crystal & symmetry & system & functional & remark & result \\
\hline
orthorhombic RbNbN2 & Pbca & neutral nitrogen-site vacancy (VN), under nitrogen-rich conditions & r2SCAN & - & E_f 3.6 eV \\
TlPb2Se3 & Immm & - & r2SCAN+rVV10 & - & volume per atom 28 Å³/atom \\
Ba3ZnRu2O9 & P63/mmc & - & r2SCAN & - & density 6.66 g cm⁻³; energy above the lowest-energy combination of other phases -59 meV atom⁻¹; E_coh 5.18 eV per atom \\
Ce2Ru3Ir3B4 & P2/m & (102) surface & r2SCAN & - & specific surface energy 2.5 J/m^2 \\
Sb3AsTe3 & R3m & - & r2SCAN & - & heat of formation -0.1 eV per atom \\
tetragonal Ca3SnTe4 & P4/mmm & - & r2SCAN+rVV10 & - & density 4.84 g cm⁻³; energy above the lowest-energy combination of other phases 11 meV atom⁻¹; E_coh 4.00 eV per atom \\
orthorhombic MoRu6Al5 & Immm & - & r2SCAN & - & magnetic moment 0.0 Bohr magnetons per atom \\
trigonal LiMgGa4 & P-3m1 & - & r2SCAN & - & magnetic moment 0.0 Bohr magnetons per atom \\
sillenite-type Bi12GeO20 & - & copper interstitial (Cu_i) & the study of a defect (r2SCAN, against HSE06's band edges) & - & defect formation energy (DFE) with EF at the center of the band gap, under defect-favoring growth conditions 1.49 eV; formation energy of the interstitial with the Fermi level at midgap, referenced to the pure element 1.49 eV \\
Sc2Ni3 & Cmce & - & r2SCAN & - & density 5.91 g cm⁻³; energy above the lowest-energy combination of other phases 51 meV atom⁻¹; E_coh 4.83 eV per atom; density of states at the Fermi level 0.62 per eV per atom \\
monoclinic K2Cr2O7 & C2/c & - & r2SCAN & - & compression modulus 24 GPa \\
orthorhombic perovskite SrHfO3 & Pnma & boron interstitial (B_i) & r2SCAN & - & binding energy of a single interstitial B atom -5.03 eV; partial atomic volume of a single added B atom 15.5 Å^3; net cell magnetic moment change ΔM for one added B atom 1 μ_B \\
trigonal Ni25Si9 & P3 & NM calculation & r2SCAN & - & heat of formation -0.4 eV per atom \\
hexagonal LaRh3B2 & P6/mmm & - & PBEsol & - & G 97 GPa; modulus of elasticity 253 GPa \\
cubic Ni7Ge & Fm-3m & - & r2SCAN & - & rms group velocity of electrons at the Fermi energy 2.67 10⁵ m/s; intraband plasma frequency for a-axis polarisation 3.91 eV; b-axis plasma energy ħω_p 3.91 eV; c-axis plasma energy ħω_p 3.91 eV \\
hexagonal La3MgBi5 & P63/mcm & (0001) slab & PBEsol & - & specific surface energy 0.7 J/m^2 \\
Ti8C2N & C2/m & dilute Cd solute & r2SCAN & - & dissolution energy of cadmium 2.00 eV; cadmium solution energy E_sol at saturation 2.34 eV; Cd impurity relaxation volume Ω_rel 2.7 Å^3 \\
tetragonal Hf4CdGa10Al & P4mm & - & r2SCAN+rVV10 & - & compression modulus 112 GPa \\
orthorhombic HfZrIr & Fmmm & (2 1 0) slab & r2SCAN & - & electron work function 3.6 eV \\
K3InAs2 & Ibam & - & r2SCAN+rVV10 & - & G 10 GPa; modulus of elasticity 25 GPa \\
triclinic La2B4O9 & P-1 & - & HSE06 & - & calculated energy band gap 6.9 eV \\
cubic Ni2GeO4 & Fd-3m & (1 0 0) slab & r2SCAN & with the H2O split & cation-site H2O adsorption energy -1.83 eV \\
orthorhombic Ca2PbO4 & Pbam & - & a calculation of effective masses (r2SCAN on HSE06's structure, without spin-orbit coupling) & - & splitting between the top two valence bands at the VBM 0.34 eV \\
tetragonal TmMn4Al8 & I4/mmm & - & r2SCAN & - & rms group velocity of electrons at the Fermi energy 3.73 10⁵ m/s \\